| compound | symmetry | functional | 5d-projected electron count per Ce site in the occupied bands | mean energy of the filled cerium 5d states measured from the Fermi level [eV] | 4f-projected electron count per Ce site in the occupied bands | mean energy of the filled cerium 4f states measured from the Fermi level [eV] | 3d-projected electron count per Ni site in the occupied bands | mean energy of the filled nickel 3d states measured from the Fermi level [eV] |
|---|---|---|---|---|---|---|---|---|
| orthorhombic cerium nickel ruthenium boride (CeNiRu2B2) | No. 65 | r2SCAN | 2.3 | -2.92 | 1.1 | -0.91 | 8.7 | -2.42 |